First-principles data

At the DD-r2SCANH level, monoclinic ordered NaAlS$_{0.5}$Se$_{1.5}$ (C2, No. 5) shows a computed width of the largest electronic gap close to E$_F$ of 4.911 eV and a computed occupied-unoccupied gap of 4.911 eV.